Calculated properties

Within DFT-r2SCAN, rubidium tetrafluoroaluminate (RbAlF4) in P4/mbm is found to have a formation energy per atom of -3.65 eV atom⁻¹.
Within DFT-r2SCAN, Zn3Sr2As2O2 in I4/mmm is found to have a volume of 17.6 A^3/atom.
Ga2Mg2SrN4 in C2/m was studied in DFT-r2SCAN, where its volume equals 12.9 A^3/atom.
A (100)-oriented surface of silver(II) hexafluoroantimonate (AgSb2F12) in P-1 was studied in r²SCAN+rVV10, where its surface energy equals 0.22 J m-2.